Computed values

[r²SCAN+rVV10] Si(100)-(2×1), with one H on each dimer atom, band of the bend of SiH bonded to three Si (2 modes per cell) at the reacting site after the step Si-H* + HfCp(NMe2)3 → Si-Hf(C5H5)(NMe2)2* + HNMe2, 1.2 nm² cell (remark: not checked against measurements; the product may have lower forms): infrared intensity per cell for polarization perpendicular to the surface = 0.3 km/mol
[DFT-r2SCAN] Ni3Si (Pm-3m), Os on Ni's site (remark: not checked against measurements): heat of solution of osmium (references: bulk Os and bulk Ni) = 1.26 eV
[DD-r²SCAN] magnesium oxide (MgO), B–Li defect pair (B_Mg–Li_Mg), lowest-energy configuration for each charge state (remark: not checked against measurements): algebraically smallest eigenvalue of P_ij, the elastic dipole tensor, in the 0 charge state (positive if the crystal expands) = -3.4 eV, median of the three elastic dipole tensor eigenvalues for the defect with charge 0 (positive when the crystal tends to expand) = -1.2 eV, largest principal value of the elastic dipole tensor in charge state 0 (positive for lattice expansion) = 5.7 eV
[PBEsol ΔSCF on HSE06 geometries] amorphous Al₂O₃ on the (2̄01) surface of β-Ga₂O₃, O atom (bonded to 3 Al at 1.77 to 1.83 Å; 3.6 Å from the defect's centre; 1.0 Å into the amorphous Al2O3 from the interface) at interstitial H (charge -1; 1.1 Å into the amorphous Al2O3 from the interface) in a stack (remark: atoms' shifts narrowly missed their lab check; one small model of the interface; the glass has partly ordered): O 1s CLS vs. the same atom with the defect absent = -0.21 eV, initial-state component of the O 1s CLS vs. the same atom in the defect-free cell = -0.22 eV, final-state term of ΔE_B(O 1s) relative to the same atom in the defect-free model = 0.01 eV
[DD-PBE0 on HSE06 geometries] monoclinic zirconia (P2₁/c), F–Hf defect pair (F_O–Hf_Zr), charge 0, spin 1/2, on the O site with 3 Zr at a mean 2.09 Å, about C1 symmetry, nucleus: Zr with 6 O at 2.12 to 2.26 Å and 1 F at 2.23 Å, with the most spin (remark: hardly checked against measurements for such a metal; the orbital term is left out, and may be large; the isotropic part lacks core polarization): ⁹¹Zr anisotropic hyperfine coupling constant b (A∥ = a + 2b) = -12.4 MHz
[DFT-HSE06] an O vacancy with added H near the interface of amorphous La2O3 on amorphous SiO2, 0.3 Å into the amorphous SiO2 from interface 1 (remark: one site in one model; not checked against measurements): hydrogen binding energy (positive when bound, relative to the free atom) for a charge-conserving reaction at q = +1 = 4.03 eV, hydrogen binding energy (positive when bound, relative to the free atom) for a charge-conserving reaction at q = 0 = 1.75 eV, H binding energy with E_F at midgap of a-La₂O₃ (free-atom reference, positive = bound) = 3.62 eV
[DFT-r2SCAN] hydroxylated monoclinic HfO2(001), with 7.6 bridging OH per nm², then modified (OH replaced by Br: 0.9 per nm²), recoil ejection of Br from the surface, outward normal impulse on an outermost bromine atom bound to 1 surface hafnium atom, 1.06 nm² simulation cell at 0 K: d(Br–Hf) for the bond to the surface before the kick = 2.81 Å, Bader effective charge of the struck bromine atom before momentum transfer = -0.71 e, average net atomic charge (Bader) per Hf atom bonded to it before the recoil is applied = 2.63 e
[DFT-r2SCAN] amorphous In-Ga oxide (In:Ga = 3:1), In atom (bonded to 5 O at 2.09 to 2.19 Å), defect-free, quenched sample 7 (remark: such values missed their lab check, which had only other elements; a learned potential made the glass): indium-115 quadrupolar coupling C_Q = 196 MHz, electric field gradient asymmetry parameter = 0.79
[PBE0-D3(BJ)/SMD//B3LYP-D4] Ge-O bond breaking by HF(aq) in SiGe modeled as a GeH(SiH₃)₂-OH cluster, plus 3 explicit H2O, etchant conc. 1 M, proceeding associatively (remark: this method missed its lab check; no saddle was found, so a constrained structure stands in for it): G_rel(TS2) at 25 °C (Ge–O bond rupture, isolated reactants = 0) = 25.0 kJ mol⁻¹
[transition-state theory on HSE06-D3(BJ)//r²SCAN+rVV10 with a CCSD(T) cluster correction] amorphous Si₃N₄ slab bearing 4.3 NH₂ and 4.3 NH per square nanometer of surface, etch step (*N)3Si(NH2) + HF(g) → (*N)3SiF + NH3(g) (HF replacing NH2, with a neighbouring group of the surface as the proton's relay), surface Si with pre-reaction bonds to N of 1.72, 1.75, 1.77 and 1.77 Å, of which the 1.72 Å one breaks, lateral cell area 1.16 nm² (remark: r2SCAN+rVV10 missed its lab check on barriers; its edge-sharing tetrahedra may be unusually reactive; one patch of a glass that a learned potential made; one site of one small amorphous model; the surface is metastable, as it has a lower form): base-10 logarithm of the reaction rate in s⁻¹ per unoccupied site, starting from the gaseous reactant at 1 Torr and 250 °C = -4.3, base-10 logarithm of the reaction rate in s⁻¹ per unoccupied site, starting from the gaseous reactant at 1 Torr and 600 °C = -1.9, log10 of the forward rate constant (s⁻¹) at 25 °C, starting from the adsorbed reactant = -11.6, log10 of the forward rate constant (s⁻¹) at 250 °C, starting from the adsorbed reactant = -1.5, log10 of the forward rate constant (s⁻¹) at 600 °C, starting from the adsorbed reactant = 3.9
[r²SCAN+rVV10] vacant N site near the interface between a monolayer of WSe₂ and its h-BN overlayer, 1.9 Å into the h-BN from interface 1, at a site bonded to 3 B (remark: one site in one model; shallow levels aren't counted; includes a wider rearrangement of the stack): stable charge state across the band gap of monolayer WSe₂ = 1 e
[ωB97M-V/SMD//B3LYP-D4] aqueous reaction SiF₂NH(SiH₂NH) (ring cluster model of silicon nitride) + H₃O⁺ with acid hydrolysis of the Si–N bond at SiF₂-NH, extra explicit H2O: 3, etchant: 1 mol/L, pathway: direct, no adduct (remark: this method missed its lab check; rough, as its top isn't a saddle; ωB97M-V's Si-N barriers are far below those from measured etch rates): gas-phase ΔE_el part of the activation Gibbs energy at 25 °C = -45.7 kJ mol⁻¹, continuum solvation component of the Gibbs free energy barrier at 25 °C = 27.7 kJ mol⁻¹, ZPE correction to the activation free energy at 25 °C = 7.8 kJ mol⁻¹, thermal enthalpy contribution to ΔG‡ at 25 °C = 0.7 kJ mol⁻¹, entropy term (-TΔS) of the free energy barrier at 25 °C = 49.8 kJ mol⁻¹
[HSE06 on r²SCAN+rVV10 geometries] Pca2₁ HfO₂ with 6.25% Ca on cation sites, compensated by vacancies on 3.12% of O sites, in-plane cell vectors of the polar phase's (001) plane scaled by -2% biaxial strain, own orientation of lowest energy, one special quasi-random Hf₃₀Ca₂O₆₂ cell (remark: not checked against measurements): total energy difference with respect to the Pca2_1 ferroelectric film = -33.4 meV per formula unit
[HSE06 on r²SCAN geometries] amorphous In-Ga-Zn oxide (In:Ga:Zn = 3:2:1), O atom (bonded to 1 In and 2 Ga at 1.83 to 2.11 Å), defect-free, quenched sample 8 (remark: such values missed their lab check; a learned potential made the glass): C_Q(¹⁷O) = 5.59 MHz
[rev-vdW-DF2] the reaction MoO2Cl2* → MoO2Cl* + Cl* on Mo(110) precovered with 7.1 CO per nm², 1.12 nm² cell (remark: this method missed its lab check on clean surfaces' barriers): TS energy vs. gas-phase reactant = -3.69 eV, transition-state energy relative to that on the clean surface, both referenced to the gas phase = 0.80 eV
[DFT-PBEsol] platinum dialuminide (PtAl₂) (Fm3̄m), CaF2-type lattice under a superposed hydrostatic pressure of 8 GPa, sheared in the (001) plane in the [110] direction, other stresses relaxed, referenced to the compressed state (remark: not checked against measurements; in r2SCAN an instability sets in before the peak): theoretical strength in shear τ_th (first local maximum of the Cauchy stress) = 5.96 GPa, γ_eng at τ_peak = 21 %
[r²SCAN+rVV10//rev-vdW-DF2] the reaction Hf(Cp)* → Hf(cyclo[CCHCHCHCH])* + H* on Hf/N-terminated HfN(100) (remark: the same calculation in rev-vdW-DF2 missed its lab check): barrier height from the adsorbed reactant to the transition state = 1.16 eV
[LAK on r²SCAN geometries] non-crystalline In-Zn oxide of metal composition In:Zn = 1:3, Zn atom (bonded to 4 O; 2.44 Å from the defect) at two interstitial H from a split H2 (charge 0; as one H on metal and a hydroxyl; the metals nearest to either H are Zn at 1.6 Å, Zn at 2.3 Å, Zn at 2.4 Å, Zn at 2.4 Å and Zn at 2.6 Å) (remark: such values missed their lab check; a learned potential made the glass): ⁶⁷Zn quadrupolar coupling constant C_Q = -14.1 MHz
[optB88-vdW//rev-vdW-DF2] SiHI₂ adsorbate on a tetragonal MoSi₂(112) slab with Si termination and a pre-existing I adlayer of 5.6 atoms nm⁻², surface cell area 1.24 nm² (remark: the same calculation in rev-vdW-DF2 missed its lab check on clean surfaces; the surface itself rearranges; the layer rearranges into a higher form than its reference, and a lower one may exist; an adsorbed state may be short-lived; the search may have missed a lower arrangement of the layer): adsorption energy penalty vs. the clean surface (positive = weaker binding) = 1.25 eV
[DFT-r2SCAN] trimolybdenum silicide (Mo₃Si) (Pm3̄n), Bᵢ migration, highest-energy TS for 3D migration, B coordination: 1 Si + 4 Mo: minimum B-Si distance = 1.95 Å, minimum B-Mo distance = 1.97 Å, B offset from the nearest ideal Mo position = 1.52 Å, site-to-site distance d for the B jump = 1.27 Å
[ωB97M-V//ωB97X-D3(BJ)] protolytic elimination of HCl from SiCl(OH)₃ + H₂O to form Si(OH)₄ in the gas phase (remark: this method missed its lab check on activation energies; part of the path wasn't followed, so the barrier may be higher): enthalpy of activation at 298 K (singlet pathway, from separated reactants) = 45.9 kJ mol⁻¹
[DD-RSH-CAM] wurtzite CdSe (P63mc), Bi on Se's site (remark: this method missed its lab check on levels): zero-phonon line for hole capture in charge state -1 = 1.35 eV, reorganisation energy λ for hole capture by a centre of charge -1 = 0.35 eV, average phonon energy for hole capture in charge state -1 = 17 meV, lower limit on the Huang–Rhys factor for hole capture by a center of charge -1 = 20.0, classical nonradiative hole-trapping barrier (defect charge -1 before capture) = 0.73 eV, emission peak energy for radiative hole capture in charge state -1 = 1.01 eV
[PBEsol ΔSCF on r²SCAN geometries] monoclinic gallium oxide, Sn–Zn defect pair (Sn_Ga–Zn_Ga), charge 0, on the Ga site with 6 O at 1.94 to 2.07 Å, atom: Zn with 6 O at 1.99 to 2.27 Å, part of the defect (remark: such values missed their lab check, which had only other elements): Zn 2p XPS chemical shift vs. Zn on the Ga site (q = -1) = 0.45 eV
[binary-encounter-Bethe (BEB) theory on G0W0 levels//ωB97X-D3(BJ)] gaseous InMe(iPr), name: isopropyl(methyl)indium (remark: not checked against measurements): electron-impact TICS at 50 eV = 16.9 Å², electron-impact TICS at 70 eV = 17.6 Å², electron-impact TICS at 100 eV = 17.0 Å², electron-impact TICS at 200 eV = 13.4 Å², electron-impact TICS at 500 eV = 7.92 Å², electron-impact TICS at 1000 eV = 4.83 Å²